intermetallic NbCo<sub>3</sub> in P6<sub>3</sub>mc; vdW-DF-cx; spin moment per Nb atom 0.19 μB; spin moment per Co atom 1.36 μB
intermetallic NbMn<sub>2</sub> in P6<sub>3</sub>/mmc; rVV10; spin moment per Nb atom 0.01 μB; spin moment per Mn atom 0.82 μB
C15 NbCo<sub>2</sub> in Fd-3m; revPBE; spin moment per Nb atom 0.04 μB; spin moment per Co atom 0.35 μB
lacunar spinel GaNb<sub>4</sub>S<sub>8</sub>; DFT-PBEsol; spin moment per Nb atom 0.00 μB
A15 Nb3Al in Pm-3n; AM05; spin moment per Nb atom 0.00 μB
A15 Nb<sub>3</sub>Au; rev-vdW-DF2; spin moment per Nb atom 0.00 μB
C14 Laves phase NbFe<sub>2</sub> in P6<sub>3</sub>/mmc; vdW-DF2; spin moment per Nb atom 0.13 μB; spin moment per Fe atom 1.71 μB
NbFeSb half-Heusler; B3LYP; spin moment per Nb atom 0.00 μB; spin moment per Fe atom 0.00 μB
cubic Laves phase NbCr<sub>2</sub>; optB88-vdW; spin moment per Nb atom 0.00 μB; spin moment per Cr atom 0.00 μB